Computed values

Task: estimate the LAK on r²SCAN geometries result for an In atom (neighbours O at 2.04, 2.04, 2.12 and 2.15 Å; nearest metal Ga at 2.94 Å; 2.48 Å from the defect) at an O vacancy (charge +2; the missing O was bonded to 2 In and 2 Zn; nearest metals Zn at 2.0 Å, In at 2.2 Å, In at 2.5 Å, Zn at 2.6 Å and Ga at 3.1 Å) in amorphous InGaZnO₄ (remark: such values missed their lab check, which had only other elements; a learned potential made the glass; includes a lasting rearrangement of the glass).
Answer: quadrupole coupling C_Q of ¹¹⁵In -207 MHz and field-gradient asymmetry η 0.84